Simulation summary

PBEsol on r²SCAN+rVV10 geometries run on slab model of the monoclinic Hf₀.₅Zr₀.₅O₂ (001) surface (P21/c, free-standing, 6 cation layers), alternating Hf and Zr planes, 2 H₂O adsorbed per 27 Å² cell on each surface (remark: not checked against measurements) finished: energy measured from the monoclinic (P21/c) bulk and a reservoir of free H₂O at 0 K = -38.7 meV per cation, parent-crystal ΔE vs. bulk monoclinic (P21/c) = 0.1 meV per cation